First-principles data

Within r²SCAN, Mg2ScNi9 in R-3m (+2% biaxial strain in the (0001) plane, other dimensions held) is found to have a net magnetic moment μ of 0.26 μB/atom.

Within HSE03, TaCrIrNi in Pmmm is found to have a net magnetic moment μ of 0.53 μB/atom.

Within LDA, TaMnPd6 in P4/mmm (at 10 GPa) is found to have a net magnetic moment μ of 0.56 μB/atom.

Pt2VS2Se4 in P-3m1 (ferromagnetic (10-10) planes stacked antiferromagnetically) was studied in rev-vdW-DF2, where its net magnetic moment μ equals 0.00 μB/atom.

Heusler-type Mn3Si ([111] axis strained by +1%, remaining dimensions unchanged) was studied in v2-sregTM, where its net magnetic moment μ equals 0.75 μB/atom.

SnCoSc2 in P4/mmm was studied in LDA (remark: doubtful), where its net magnetic moment μ equals 0.00 μB/atom.

Pt2Co7Y3 in R-3m was studied in GGA-PBEsol, where its net magnetic moment μ equals 0.69 μB/atom.

VW2S4Te2 in P3m1 was studied in PBEsol+SOC, where its net magnetic moment μ equals 0.10 μB/atom.

Within LDA, HfMnRhFe in F-43m is found to have a net magnetic moment μ of 1.11 μB/atom.

Within r²SCAN, Ni6Pt2Fe6CoCr in Cm is found to have a net magnetic moment μ of 1.75 μB/atom.

Within GGA-PBEsol, Al3Mn2RhHf3 in P-62m is found to have a net magnetic moment μ of 0.28 μB/atom.

PtU in Cmcm (+2.4% isotropic strain within the (001) plane) was studied in PBEsol+SOC (remark: doubtful: a label or description may not fit the structure that was computed), where its net magnetic moment μ equals 0.34 μB/atom. When unstrained PtU (CrB type, Cmcm) is measured, the saturation moment per atom is 0.113 μB.

Within r²SCAN, Co8Hf in I4/mmm (in the ferromagnetic phase) is found to have a net magnetic moment μ of 1.39 μB/atom.

Within GGA-PBEsol, Fe3Co3Pt2 in Fmmm (-2.25% biaxial strain in the (010) plane, other dimensions held) is found to have a net magnetic moment μ of 1.63 μB/atom.

V2W2S5Te3 in P3m1 (at the lattice parameters of W2Mo2S5Te3) was studied in r2SCAN+D3(BJ), where its net magnetic moment μ equals 0.16 μB/atom.

NiVO4 in P2/c (-0.75% uniaxial strain along [010]) was studied in HSE, where its net magnetic moment μ equals 0.17 μB/atom.

TiMoTe4 in P2/m (at the lattice parameters of HfTiTe4) was studied in rev-vdW-DF2, where its net magnetic moment μ equals 0.08 μB/atom.

Within LDA, MoPbF6 in P312 (uniaxially strained by +1.5% along [0001]) is found to have a net magnetic moment μ of 0.25 μB/atom.

RuTlCsBr6 in I-4m2 was studied in HSE, where its net magnetic moment μ equals 0.22 μB/atom.

Mn2CoPd9 in I4/mmm (I4/mmm order with 56% unlike pairs) was studied in r²SCAN, where its net magnetic moment μ equals 1.07 μB/atom.

Within TM, BaCo3Cu2 in P6/mmm is found to have a net magnetic moment μ of 0.67 μB/atom.

Within GGA-PBEsol, zinc-blende MnTe (+0.75% isotropic strain within the (111) plane) is found to have a net magnetic moment μ of 2.44 μB/atom.

Within GGA-PBEsol, TiNiFe2Ir2Al2 in P-4m2 (remark: not the ground state) is found to have a net magnetic moment μ of 0.37 μB/atom.

ZnPt5Fe2 in I4/mmm was studied in HSE, where its net magnetic moment μ equals 1.01 μB/atom.